Calculated properties

| crystal | symmetry | system | method | remark | result |
|---|---|---|---|---|---|
| amorphous In-Zn-O with In:Zn = 1:2 | - | H atom (of a hydroxyl; nearest O at 0.976 and 1.74 Å; its O has Zn at 1.94 Å (which has 4 O), In at 2.33 Å (4 O), In at 2.47 Å (7 O)) at interstitial H (charge -1; as a hydroxyl; nearest metals Zn at 2.4 Å, Zn at 2.5 Å, In at 2.6 Å, In at 2.6 Å and In at 2.8 Å) | HSE06 on r2SCAN geometries | such values missed their lab check, which had only other elements; a learned potential made the glass; it may ionize in a larger cell; metals trap two of the electrons, and in HSE06 such forms are almost never as stable as charge +1; includes a lasting rearrangement of the glass | electric quadrupole coupling constant C_Q of the ²H nucleus 0.248 MHz; asymmetry ηQ of the quadrupole coupling tensor 0.06 |
| alpha-GaN | - | Na atom occupying a Ga lattice site | r2SCAN with HSE06 band edges | a further charge may be stable | most positive stable charge state 1 e; minimum stable charge q_min -2 e |
| cubic Si | #227 | Pt_Si at the 90° Shockley partial, Burgers vector 1/6⟨112⟩, line along ⟨110⟩, glide plane (111), core structure: glide set, with the double-period reconstruction, one defect per 15.4 Å of line | HSE06 on r2SCAN geometries | not checked against measurements | bulk defect level (0/-1) above Ev 0.88 eV |
| LaAlO3 with the perovskite structure | - | (001)-oriented film under -3% biaxial strain, space group I4/mcm | DFT-LDA | not checked against measurements | calculated energy band gap 2.96 eV |
| amorphous In-Ga-Zn oxide (In:Ga:Zn = 2:3:1) | - | In atom (bonded to 6 O at 2.12 to 2.22 Å), defect-free, quenched sample 2 | HSE06 on r2SCAN geometries | such values missed their lab check, which had only other elements; a learned potential made the glass | ¹¹⁵In NQCC (C_Q) 128 MHz |
| adsorbed SiBr2 on Si-terminated C54-TiSi2(111) | - | - | RPBE//rev-vdW-DF2 | the same calculation in rev-vdW-DF2 missed its lab check; some starts fell apart, so it may be short-lived | E_ads (negative if bound) -1.27 eV; formation energy w.r.t. HBr(g) + SiH4(g) + H2(g) -1.40 eV |
| amorphous In-Zn-O with In:Zn = 1:1 | - | Zn atom (bonded to 4 O; 3.55 Å from the defect) at an O vacancy holding one H (charge -1; as H on metal; the missing O was bonded to 2 In and 1 Zn; nearest metals In at 1.9 Å, Zn at 2.1 Å, In at 2.2 Å, In at 3.2 Å and Zn at 3.6 Å) | r²SCAN | such values missed their lab check; a learned potential made the glass; the structure isn't a minimum in HSE06; it may ionize in a larger cell; metals trap two of the electrons, and in HSE06 such forms are almost never as stable as charge +1 | electric quadrupole interaction constant C_Q(⁶⁷Zn) -10.2 MHz; asymmetry ηQ of the quadrupole coupling tensor 0.76 |
| gas-phase dissociative ionization e⁻ + InMe2(hfac) → InMe2 + hfac⁺ (rearranged) + 2 e⁻ | - | hfac: hexafluoroacetylacetonato | r2SCAN-D4//ωB97X-D3(BJ) | not checked against measurements | thermochemical threshold at 0 K 14.44 eV |
| the gas-phase dissociative ionization e⁻ + MoEtCl3 → MoEtCl2 + Cl⁺ + 2 e⁻ | - | - | PBE0-D3(BJ)//ωB97X-D3(BJ) | not checked against measurements | thermochemical threshold at 0 K 16.75 eV |
| single Zn dopant replacing a host atom 0.7 Å under the Ru(10-10) surface | - | - | rev-vdW-DF2 | - | height of the zinc atom over the uppermost atoms of the pristine surface -0.44 Å; Zn off-centering distance 0.25 Å; closest zinc–ruthenium contact distance 2.63 Å; Zn Bader charge 0.23 e; largest shift in a host atom's position 0.07 Å |
| one F atom on free-standing monolayer 1H-MoS2 with O in place of one S of the upper face | - | where it lands from above | r2SCAN+rVV10 | within the noise | wavenumber of the guest's 3rd highest vibration in the harmonic approximation (sheet immobilized) 97 cm^-1 |
| H-passivated Si0.5Ge0.5(100)-2×1 surface with one H atom per dimer atom | - | band of the bend of SiH bonded to three Ge (2 modes per cell) at the reacting site after the step Si-H* + Hf(NMe2)4 → Si-Hf(NMe2)3* + HNMe2, simulation cell of 1.2 nm² | r2SCAN+rVV10 | not checked against measurements; this method's intensities are noisy on Si and Ge, and weak ones by twofold or more; one random arrangement of the alloy; the product may have lower forms | surface-normal component of the infrared intensity per cell 0.6 km/mol |
| gaseous ReO3Me⁻ | - | doublet, anion of: methyltrioxorhenium | ωB97X-D3(BJ) | - | largest oxygen–rhenium–oxygen bond angle 123 ° |
| SiHF3 adsorbed on the (10-12) facet of TaSi2 with Si as the terminating layer | - | - | optB88-vdW//rev-vdW-DF2 | the same calculation in rev-vdW-DF2 missed its lab check; some starts fell apart, so it may be short-lived | E_ads (negative if bound) -0.31 eV; formation energy w.r.t. HF(g) + SiH4(g) + H2(g) -4.38 eV |
| (001)-oriented monoclinic HfO2 on amorphous SiO2 | - | O vacancy with added 2 H (charge +4; 1.6 Å into the monoclinic HfO2 from the interface; nearest its centre are O at 2.1 Å, Hf at 2.1 Å and O at 2.2 Å) in a stack | PBEsol on HSE06 geometries | atoms' shifts narrowly missed their lab check; one small model of the interface; the passivant doesn't stay bonded at the defect | defect-induced initial-state O 1s core-level shift for one atom 4.0 Å from the defect center 1.22 eV; defect-induced initial-state O 1s core-level shift for one atom 4.4 Å from the defect center 0.84 eV; defect-induced initial-state Hf 4f core-level shift for one atom 4.8 Å from the defect center 1.06 eV; defect-induced initial-state Si 2p core-level shift for one atom 4.9 Å from the defect center 1.00 eV; mean defect-induced chemical shift of the oxygen 1s binding energy (initial state, 2 atoms at 5.1 Å from the defect centre) 0.76 eV |
| HfO2, polar orthorhombic phase (Pca21) | - | (011)-oriented film under -1% epitaxial (biaxial) strain, coherent polarization switching through the tetragonal phase | r2SCAN+rVV10 | this method missed its lab check; real films switch at far lower fields | ideal coercive field from the steepest point of the switching energy profile, forward 19.4 MV/cm; intrinsic switching field from the maximum slope of the energy path, backward 19.4 MV/cm |
| alpha-quartz O2Si | #154 | As atom occupying a Si lattice site paired with a missing Si atom, charge 0, spin 1/2, about C1 symmetry, nucleus: O with 1 O at 1.33 Å and 1 Si at 1.69 Å, part of the defect, 1.33 Å from the atom with the most spin | r2SCAN on HSE06 geometries | in a test radical the isotropic part was over 25% off the all-electron value | Fermi contact hyperfine coupling a_iso of ¹⁷O -39.6 MHz; ¹⁷O dipolar hyperfine coupling T (A∥ = a_iso + 2T) -50.5 MHz |
| W at the coincidence interface of Mo(110) with Ti-terminated TiN(111) | - | one solute atom per 0.98 nm², matched at 14:13 surface cells, rotated by 0.8°, TiN strained by 0.2% and -2.7% | GGA-PBEsol | the same calculation in r2SCAN missed its lab check; an idealized interface, with no sites tried inside the TiN | Rice-Wang change in work of separation per solute atom, solute on the TiN fracture surface (negative if embrittling) 2.93 eV |
| V_O defect in the interface region of a-Al2O3 on a-In3GaZn2O8 | - | 3.9 Å from interface 1 in a-In3GaZn2O8, coordinated by 1 Ga, 2 In and 1 Zn | HSE | one site in one model; a charge may be bound only by the small cell | spin-only total magnetic moment of the supercell, charge state +1 1 Bohr magnetons; shortest In-In distance across the vacancy in charge state +1 2.95 Å; largest atomic Hirshfeld spin population, on In, charge state +1 0.33 Bohr magnetons |
| interstitial O2 molecule in a-InZnO with In:Zn = 2:1 | - | at a site beside a void where it rests at charge 0 as a triplet O2 molecule, with O bonded to Zn at 2.18 Å, In at 2.62 Å, and O bonded to In at 2.59 Å, Fermi level at the conduction band minimum, against O2 gas | HSE | a learned potential made the glass; not checked against measurements, and a related check on crystals missed; without dispersion; one site in one model; includes a lasting rearrangement of the glass | defect formation energy, q = -1 1.15 eV |
| vacancy-compensated Sr-doped Hf0.5Zr0.5O2 (monoclinic, P21/c) with 6.25% Sr on cation sites and 3.12% vacancies on O sites | - | on a (111) polar-phase template at +2% epitaxial strain, in its own energetically favored orientation, one Hf15Zr15Sr2O62 quasirandom configuration | DFT-LDA | not checked against measurements | pseudocubic lattice parameter, shortest axis 4.929 Å; intermediate pseudocubic lattice parameter 5.096 Å; longest cell edge in the pseudocubic setting 5.294 Å |
| Bi5Cu4S10 | C2/m | r2SCAN structure, axes b < c < a | LAK + Boltzmann transport with a constant mean free path | the same calculation in r2SCAN missed its lab check; a component's sign depends on the scattering that is assumed; so anisotropic that a polycrystal's value can lie far from the mean | direction-averaged ordinary low-field Hall coefficient RH at 295 K (negative for electrons) 17.3 ×10⁻¹⁰ m³/C |
| gas-phase reaction TaCl4Br → TaCl3Br + Cl | - | - | a collision-limit estimate on CCSD(T)//PBE0-D3(BJ) | not checked against measurements | maximum possible log10 k∞ at 200 °C, k∞ in s⁻¹ -20.4; maximum possible log10 k∞ at 300 °C, k∞ in s⁻¹ -13.8; maximum possible log10 k∞ at 400 °C, k∞ in s⁻¹ -9.2 |
| non-crystalline In–Ga–Zn oxide with [In]:[Ga]:[Zn] = 1:1:2 | - | O atom (bonded to 1 In and 2 Zn; 2.82 Å from the defect) at an O vacancy holding one H (charge -1; as H on metal; the missing O was bonded to 1 In, 1 Ga and 2 Zn; nearest metals In at 1.7 Å, In at 2.1 Å, Zn at 2.2 Å, Ga at 2.7 Å and Zn at 3.2 Å) | r²SCAN | such values missed their lab check; a learned potential made the glass; metals trap two of the electrons, and in HSE06 such forms are almost never as stable as charge +1; includes a lasting rearrangement of the glass | electric quadrupole coupling constant C_Q of the O-17 nucleus 4.12 MHz; asymmetry ηQ of the quadrupole coupling tensor 0.55 |